DFT results

1. PbGeSi4N8 (space group I-4): r2SCAN electron effective mass 0.43 electron masses
2. CrCu3Al2 (space group Cmmm): SevenNet-0 (machine-learned potential) (remark: without LO-TO splitting) highest zone-center phonon 296 cm⁻¹
3. VCrMnGe (space group F-43m), -2.4% uniaxial strain along [110]: r2SCAN (remark: doubtful) magnetic moment 0.5 μB per atom
4. Mg2NiAu3Zn10 (space group Cm): HSE06 density of states within about 0.4 eV of the Fermi level 0.253 states/eV per atom
5. InAl3B2N6 (space group P3m1), at 10 GPa: GW (G0W0@PBE) calculated smallest direct gap 2.166 eV
6. Cd2As2O7 (space group P-1): PBEsol extinction coefficient at 193 nm 0.674
7. Nb7C2N5 (space group Immm), (010) in-plane biaxial strain of -1%: r2SCAN lattice constant a 3.092 Å, lattice constant b 4.420 Å, lattice constant c 22.00 Å, density 8.221 g/cm³, mean distance to the nearest neighbour 2.184 Å, shortest distance from N to its first shell of neighbours 2.182 Å
8. C7H8O2S (space group P-1): r2SCAN+D3(BJ) (remark: doubtful) electron effective mass 2.57 electron masses